Calculated properties

* free-standing (100) slab of polar orthorhombic (Pca21) Hf0.5Zr0.5O2 with 6 cation layers, polar axis along c, Hf and Zr occupying alternate planes, 1×2 surface supercell, bare, 2 Nd dopant(s) on Hf sites + 1 O vacancy per 51 Å², dopants in the central layers of the film: PBEsol on r²SCAN+rVV10 geometries (remark: not checked against measurements; the doped film is only metastable; its sign can depend on which middle layer the dopants took) change on doping in the vacuum-level step (face with the higher vacuum level before doping minus face with the lower vacuum level before doping) -0.47 eV
* the transition state of the gas-phase ligand exchange Hf(N(CH3)2)3Cp + AlCl3 → Hf(N(CH3)2)3Cl + AlCpCl2, singlet path: ωB97X-D3(BJ) Al-C distance (forming bond) 2.33 Å, Al-C Mayer bond order (forming bond) 0.44
* baddeleyite-type HfO2, Cu_i–Zr_Hf, charge -1, atom: Zr with 7 O at 2.12 to 2.30 Å and 1 Cu at 2.58 Å, part of the defect: PBEsol ΔSCF on r²SCAN geometries (remark: such values missed their lab check, which had only other elements) core-level Zr 3d binding-energy shift (relative to Zr on Hf's site at charge 0) -1.32 eV
* the gas-phase dissociative electron attachment e⁻ + NiH(dmamp) → Ni(dmamp)⁻ + H, dmamp: 1-dimethylamino-2-methyl-2-propoxo: PBE0-D3(BJ)//ωB97X-D3(BJ) (remark: not checked against measurements; a ground state's spin is unsure) thermochemical threshold energy at 0 K 2.42 eV
* amorphous In-Ga-Zn-O (In:Ga:Zn = 10:1:1), O atom (bonded to 4 In and 1 Zn at 2.19 to 2.46 Å), quenched sample no. 7, free of defects: LAK on r²SCAN geometries (remark: such values missed their lab check; a learned potential made the glass) quadrupole coupling C_Q of ¹⁷O 0.59 MHz
* 3C-SiC (F-43m, #216), Si_i, net magnetization 1 μB (q = +3), 2 μB (q = +2): DD-r²SCAN (remark: the spin is unsure; depends on the cell's size; such values missed their lab check) relaxation energy (charge +3, from the geometry of charge +2) 0.15 eV, Huang Rhys factor (charge +3, from the geometry of charge +2) 1.7, effective phonon energy (charge +3, along the +3/+2 configuration coordinate) 64 meV, relaxation energy (charge +2, from the geometry of charge +3) 0.13 eV, Huang Rhys factor (charge +2, from the geometry of charge +3) 1.6, effective phonon energy (charge +2, along the +3/+2 configuration coordinate) 53 meV
* HfCp(NMe2)3 adsorbed on θ-TaN(0001), with a full layer of NH in the places of the next N, associative (non-dissociative) adsorption at 1.12 nm⁻²: r²SCAN+rVV10 (remark: an idealized termination) deformation energy of the surface 0.03 eV, deformation energy of the adsorbate 0.08 eV, interaction energy of the deformed adsorbate and surface -1.00 eV, nonlocal dispersion term of the adsorption energy -0.84 eV
* hydroxylated (-111) face of monoclinic-phase ZrO2 bearing 4.5 bridging OH groups per square nanometer, C atom (in C7H10NZr; bonded to 3 H and N) of the adsorbed product of the step O-Zr(C5H5)(NMe2)2* → O-Zr(C5H5)(NMeCH2)* + HNMe2 (earlier: ZrCp(NMe2)3 binds at O-H and loses NMe2 as HNMe2), θ = 0.75 nm⁻²: PBEsol ΔSCF on r²SCAN+rVV10 geometries (remark: its lab check passed, but had no case like this; the product may have lower forms) core-level C 1s binding energy (from the vacuum level of the adsorbate-free surface, calibrated to one measured line) 290.04 eV